First-principles data

* La2TiZnAs2O2 (P-4m2, no. 115): HSE06 density of states N(E) averaged over approximately EF ± 0.2 eV 0.348 states/eV per atom
* Cu2MnTiS4 (Fmm2), on the lattice of Cu2MnZrS4: HISS theoretical band-gap energy 2.5 eV
* Ga3AlN2As2 (Pm, no. 6): MS0 density of states N(E) averaged over approximately EF ± 0.2 eV 0.023 states/eV per atom
* LiAgGe2 (P-6m2, no. 187): r²SCAN (remark: without LO-TO splitting) highest Γ-point phonon frequency 406 cm^-1
* TiWO5 (Cm, no. 8): GAM (remark: doubtful: it includes the strain energy of another functional's geometry) E_form -2.0 eV per atom
* Ca3PtPd8 (R-3m): AM05 (remark: doubtful: it includes the strain energy of another functional's geometry) E_form -0.5 eV per atom
* Sc2MnZn (Cmmm, no. 65), spins 120° spiral: PBEsol atomic volume 17 A^3/atom
* Hf3B2 (P4/mbm, no. 127): HSE06 density of states N(E) averaged over approximately EF ± 0.2 eV 0.758 states/eV per atom, Voigt–Reuss–Hill shear modulus 94.15 GPa, Hill-averaged Young's modulus 237.6 GPa, stiffness matrix element C11 273.0 GPa, stiffness matrix element C12 127.5 GPa, stiffness matrix element C13 111.8 GPa